Compound, System, Theory, Remark, Result
amorphous TiO₂ with 4.1 OH per 100 Å² of surface, "MoO2Cl2 adsorbed on a full inhibitor layer of (dimethylamino)trimethylsilane (bound by SiMe3(NMe2) + H* → SiC3H9* + C2H7N; 3.4 per nm²), less one molecule per cell,, surface cell area 1.46 nm², p = 10 Pa", transition-state theory on HSE06-D3(BJ)//r²SCAN+rVV10, not checked against measurements; one patch of a glass that a learned potential made; with estimated vibrations, "log10(equilibrium coverage) of the molecularly adsorbed species at 400 °C, as a fraction of sites and with reactions neglected -7.4"
amorphous SiO2 with 4.1 OH per nm², "tetrakis(dimethylamido)zirconium adsorbed on a full inhibitor layer of bis(dimethylamino)dimethylsilane (bound by SiMe2(NMe2)2 + H* → SiC4H12N* + C2H7N; 2.1 per nm²), 1.45 nm² cell, gas at 10 Pa", transition-state theory on HSE06-D3(BJ)//r²SCAN+rVV10, not checked against measurements; one patch of a glass that a learned potential made; the slab has a lower form; with estimated vibrations, "log10(equilibrium coverage) of the molecularly adsorbed species at 250 °C, as a fraction of sites and with reactions neglected -8.5"
amorphous Al₂O₃ with 7.2 OH per 100 Å² of surface, "tetrakis(dimethylamido)hafnium adsorbed on a full inhibitor layer of ethanol (bound by EtOH + OH* → C2H5O* + H2O; 5.4 per nm²), surface cell area 1.11 nm², p = 10 Pa", transition-state theory on optB88-vdW//r²SCAN+rVV10, not checked against measurements; one patch of a glass that a learned potential made; the slab has a lower form; with estimated vibrations, "log10(equilibrium coverage) of the molecularly adsorbed species at 250 °C, as a fraction of sites and with reactions neglected -5.9"
non-crystalline Si₃N₄ with 4.3 surface NH₂ and 4.3 surface NH per square nanometer, "MoO2Cl2 adsorbed on a full inhibitor layer of benzotriazole (bound by benzotriazole + NH2* → C6H4N3* + NH3; 3.4 per nm²), surface cell area 1.16 nm², p = 10 Pa", transition-state theory on ωB97M-V//r²SCAN+rVV10, not checked against measurements; one patch of a glass that a learned potential made; the slab has a lower form; with estimated vibrations, "log10(equilibrium coverage) of the molecularly adsorbed species at 400 °C, as a fraction of sites and with reactions neglected -6.9"